Computed values

| formula | space group | case | functional | remark | calculated band gap [eV] |
|---|---|---|---|---|---|
| Pb2SO5 | C2/m | - | HSE06 | - | 4.38 |
| marcasite FeS2 | Pnnm, no. 58 | +1.5% biaxial strain in the (001) plane | GW (G₀W₀@PBEsol) | doubtful: the step to a band edge, which was taken from another method's bands, may not hold here | 0.63 |
| Ga2Al2As3Bi | Pm | +0.5% uniaxial strain along [100] | HSEsol | doubtful: the step to a band edge, which was taken from another method's bands, may not hold here | 0.00 |
| HfZrO4 | Pmmn, no. 59 | -1.6% biaxial strain in the (001) plane | HSE06@PBE | - | 6.37 |